Ge-doped 3C-SiC (F-43m) with 3.7% of the Si sites substituted (1.8×10²¹ cm⁻³), periodic array of neutral dopants, at the undoped r2SCAN lattice, no spin-orbit coupling
functional: r2SCAN
remark: not checked against measurements
conduction-band velocity normalised to the undoped value, after correction for supercell folding, at the energy to which one electron per dopant would fill the band: 1
fraction of spectral weight remaining in the unfolded conduction band at the one-electron-per-dopant filling level: 99 %
projection of the conduction band onto Ge atoms at the Fermi energy for one electron per dopant atom: 2.7 %
projected weight of the undoped conduction band on the atom to be replaced, at the level one electron per dopant would reach: 2.6 %

GaAs (F-43m) with S on 6.25% of the As sites (1.4×10²¹ cm⁻³), periodic array of neutral dopants, at the undoped r2SCAN lattice, no spin-orbit coupling
functional: HSE06 on r2SCAN geometries
remark: not checked against measurements
doped-to-undoped band velocity ratio at the Fermi surface, corrected for supercell band folding: 0.96
retained spectral weight (unfolded band, Fermi surface): 83 %
S character of the band at the Fermi surface: 6.4 %
replaced-atom character of the undoped band at the Fermi surface: 2.4 %

hexagonal ZnO (P63mc) with Br substituting for 2.78% of the O atoms (1.2×10²¹ cm⁻³), periodic array of neutral dopants, at the undoped r2SCAN lattice, no spin-orbit coupling
functional: TASK on r2SCAN geometries
remark: not checked against measurements
doped-to-undoped band velocity ratio at the Fermi surface, corrected for supercell band folding: 1
retained spectral weight (unfolded band, Fermi surface): 96 %
Br character of the band at the Fermi surface: 1.1 %
replaced-atom character of the undoped band at the Fermi surface: 1.5 %

β-Ga₂O₃ (C2/m) with substitutional Ta_Ga at a concentration of 3.2×10²¹ cm⁻³ (8.33% of Ga sites), periodic array of neutral dopants, site beside 6 O, at the undoped r2SCAN lattice, no spin-orbit coupling
functional: LAK on r2SCAN geometries
remark: not checked against measurements; dopant states pin the Fermi level, so the carrier count is an estimate
band velocity relative to the undoped band's (corrected for the array's band folding, conduction band, at the level that 0.5 electrons per dopant would reach): 0.95
spectral weight kept by the unfolded band (conduction band, at the level that 0.5 electrons per dopant would reach): 89 %
share of the band on Ta (conduction band, at the level that 0.5 electrons per dopant would reach): 6.2 %
share of the band on the replaced atom before doping (conduction band, at the level that 0.5 electrons per dopant would reach): 4.2 %

ZnO (P63mc) with H on 6.25% of the O sites (2.6×10²¹ cm⁻³), periodic array of neutral dopants, at the undoped r2SCAN lattice, site symmetry 3m, no spin-orbit coupling
functional: r2SCAN
remark: not checked against measurements; another form is close in energy, and other methods may prefer it; the mass is rough, as the band is strongly mixed
doped-to-undoped band velocity ratio at the Fermi surface, corrected for supercell band folding: 0.51

InGaZnO4 (R3m) with Al on 6.25% of the Zn sites (7.7×10²⁰ cm⁻³), crystal with Ga and Zn in separate layers, periodic array of neutral dopants, at the undoped r2SCAN lattice, no spin-orbit coupling
functional: r2SCAN
remark: not checked against measurements
doped-to-undoped band velocity ratio at the Fermi surface, corrected for supercell band folding: 1
retained spectral weight (unfolded band, Fermi surface): 99 %
Al character of the band at the Fermi surface: 0.2 %
replaced-atom character of the undoped band at the Fermi surface: 0.5 %

S-site-doped 2H-MoS₂ (P63/mmc) with an atomic ratio P/(S + P) of 1% (3.7×10²⁰ cm⁻³), bulk layered crystal, periodic array of neutral dopants, at the undoped r2SCAN+rVV10 lattice, no spin-orbit coupling
functional: LAK on r2SCAN+rVV10 geometries
remark: not checked against measurements
doped-to-undoped band velocity ratio at the Fermi surface, corrected for supercell band folding: 0.96
retained spectral weight (unfolded band, Fermi surface): 84 %
P character of the band at the Fermi surface: 3.8 %
replaced-atom character of the undoped band at the Fermi surface: 0.3 %

Si₃Ge:Ga (P-4m2, 4.17% of Si sites, [Ga] = 1.5×10²¹ cm⁻³), ordered alloy, periodic array of neutral dopants, site beside 2 Si and 2 Ge, at the undoped r2SCAN lattice, site symmetry mm2, no spin-orbit coupling
functional: HSE06 on r2SCAN geometries
remark: not checked against measurements; another form is close in energy, and other methods may prefer it
doped-to-undoped band velocity ratio at the Fermi surface, corrected for supercell band folding: 1.02
retained spectral weight (unfolded band, Fermi surface): 81 %
Ga character of the band at the Fermi surface: 8.7 %
replaced-atom character of the undoped band at the Fermi surface: 2.8 %

SiGe (F-43m) with Al on 0.926% of the Si sites (2.2×10²⁰ cm⁻³), ordered alloy, periodic array of neutral dopants, at the undoped r2SCAN lattice, no spin-orbit coupling
functional: TASK on r2SCAN geometries
remark: not checked against measurements
doped-to-undoped band velocity ratio at the Fermi surface, corrected for supercell band folding: 0.99
retained spectral weight (unfolded band, Fermi surface): 95 %
Al character of the band at the Fermi surface: 0.9 %
replaced-atom character of the undoped band at the Fermi surface: 0.4 %

Ge-site-doped SiGe (F-43m) with 7.3×10²⁰ Sb atoms per cm³ (3.12% of that sublattice), ordered alloy, periodic array of neutral dopants, at the undoped r2SCAN lattice, no spin-orbit coupling
functional: TASK on r2SCAN geometries
remark: not checked against measurements
doped-to-undoped band velocity ratio at the Fermi surface, corrected for supercell band folding: 1.01
retained spectral weight (unfolded band, Fermi surface): 92 %
Sb character of the band at the Fermi surface: 5.5 %
replaced-atom character of the undoped band at the Fermi surface: 1.6 %

Sn-doped GaAs (F-43m, 6.25% of Ga sites substituted, 1.4×10²¹ cm⁻³), periodic array of neutral dopants, at the undoped r2SCAN lattice, no spin-orbit coupling
functional: HSE06 on r2SCAN geometries
remark: not checked against measurements
doped-to-undoped band velocity ratio at the Fermi surface, corrected for supercell band folding: 1
retained spectral weight (unfolded band, Fermi surface): 83 %
Sn character of the band at the Fermi surface: 14 %
replaced-atom character of the undoped band at the Fermi surface: 3.9 %

Al-doped GaAs (F-43m, 6.25% of Ga sites substituted, 1.4×10²¹ cm⁻³), periodic array of neutral dopants, at the undoped r2SCAN lattice, no spin-orbit coupling
functional: TASK on r2SCAN geometries
remark: not checked against measurements
conduction-band velocity normalised to the undoped value, after correction for supercell folding, at the energy to which one electron per dopant would fill the band: 0.99
fraction of spectral weight remaining in the unfolded conduction band at the one-electron-per-dopant filling level: 97 %
projection of the conduction band onto Al atoms at the Fermi energy for one electron per dopant atom: 1.5 %
projected weight of the undoped conduction band on the atom to be replaced, at the level one electron per dopant would reach: 3.9 %